PBEsol on r2SCAN geometries run on amorphous Al2O3 between Mo(110) electrodes, model's only Mo atom bonded to eight Mo, two Al and one O in the electrode in a stack (remark: atoms' shifts narrowly missed their lab check; one small model of the interface; the stack has a lower, rebuilt form) finished: Mo 3d XPS chemical shift in the initial-state picture, measured from the mean line position inside the electrode = 0.01 eV